We ran r2SCAN+rVV10 on Sr2CaAl2As4 (space group C2/m) and found that its modulus of rigidity is 29.6 GPa, its Young's modulus is 74.1 GPa, its Poisson coefficient is 0.25, its density is 4.21 g/cm^3, its modulus of hydrostatic compression is 49.3 GPa and its universal elastic anisotropy (AU) is 0.50.
When Ba2WN3 (space group P-1) is calculated with DFT (r2SCAN), the bulk elastic modulus is 78 GPa.
We ran DFT (r2SCAN) on Mg2ZrIn (space group P4/mmm) and found that its Im ε_inter at ħω = 3 eV is 11 and its Im ε_inter at ħω = 5 eV is 13.
When Cs3Na2NpCl9 (space group P-3m1) is calculated with r2SCAN+rVV10, the net spin moment is 0.20 μ_B/atom.
We ran DFT (r2SCAN) on ScRhCuGa (space group F-43m) and found that its avg. Bader charge (Sc) is 1.56 e, its avg. Bader charge (Rh) is -1.24 e, its avg. Bader charge (Cu) is -0.39 e and its avg. Bader charge (Ga) is 0.07 e.
When CoRhPt (space group I4mm) is calculated with DFT (r2SCAN), the theoretical E_gap is 0.00 eV.
When HfTa3Cr8 (space group P3m1) is calculated with DFT (r2SCAN), the avg. Bader charge (Hf) is 1.36 e, the avg. Bader charge (Ta) is 0.65 e and the avg. Bader charge (Cr) is -0.41 e.
When Sr2ScO4 (space group I4/mmm) is calculated with DFT (r2SCAN), the volume is 15.0 Å^3/atom.
We ran DFT (r2SCAN) on ScHf2Ga9 (space group P4/mmm) and found that its ρ × λ (worst axis) is 12.9 ×10⁻¹⁶ Ω m².
When Na3La5Cl18 (space group P-6) is calculated with r2SCAN+rVV10, the electron effective mass in the ab plane is 39 m0.
When V2AlB6 (space group P6/mmm) is calculated with DFT (r2SCAN), the ρ × λ (worst axis) is 18.1 ×10⁻¹⁶ Ω m².
We ran DFT (r2SCAN) on La2Pd4ZnSn3 (space group P-4m2) and found that its Fermi-level DOS including spin-orbit effects is 0.58 per eV per atom.